Simulation summary

| formula | symmetry | theory | result |
|---|---|---|---|
| orthorhombic AuLaSe2 | Pnnm | DFT (PBEsol) | mean electron effective mass 0.33 electron masses |
| trigonal Al2Ga2AsSb3 | P3m1 | PET-OMat-S (machine-learned potential) | lowest optical phonon at the zone centre (negative if imaginary) 38.90 cm⁻¹ |